Computed values

When an In atom (bonded to 6 O at 2.07 to 2.29 Å; 2.6 Å into the amorphous InGaZnO4 from the interface) in a stack of bilayer model 2 of a-SiO2 on top of a-InGaZnO4 is calculated with HSE06 (remark: one small model of the interface), the IAO atomic charge of indium in the electronic ground state is 1.23 e.
We ran HSE06 on an In atom (bonded to 5 O at 2.00 to 2.43 Å; 2.1 Å from the defect's centre; 1.1 Å into the amorphous InGaZnO4 from the interface) at an O vacancy (charge +2; 0.4 Å into the amorphous Al2O3 from the interface) in a stack of amorphous Al2O3 film on amorphous InGaZnO4 (remark: one small model of the interface; includes a wider rearrangement of the stack; atoms move off their sites) and found that its IAO atomic charge of indium in the electronic ground state is 1.28 e.
We ran HSE06 on an In atom (bonded to 5 O at 2.08 to 2.25 Å; 2.5 Å from the defect's centre; 0.7 Å into the bixbyite In2O3 from the interface) at an O vacancy with added 2 F (charge 0; 0.8 Å into the amorphous Al2O3 from the interface) in a stack of bixbyite In2O3(001) capped with amorphous Al2O3 (remark: one small model of the interface; includes a wider rearrangement of the stack) and found that its IAO atomic charge of indium in the electronic ground state is 1.28 e.
We ran HSE06 on an In atom (bonded to 6 O at 2.07 to 2.38 Å; 4.7 Å into the amorphous In3GaZn2O8 from the interface) in a stack of amorphous HfO2 on amorphous In3GaZn2O8 (remark: one small model of the interface) and found that its IAO atomic charge of indium in the electronic ground state is 1.21 e.
When an In atom (bonded to 5 O at 2.09 to 2.21 Å; 2.5 Å from the defect's centre; 3.7 Å into the amorphous InGaZnO4 from the interface) at interstitial H (charge +1; 5.8 Å into the amorphous InGaZnO4 from the interface) in a stack of amorphous HfO2 film on amorphous InGaZnO4 is calculated with HSE06 (remark: one small model of the interface; includes a wider rearrangement of the stack), the IAO atomic charge of indium in the electronic ground state is 1.25 e.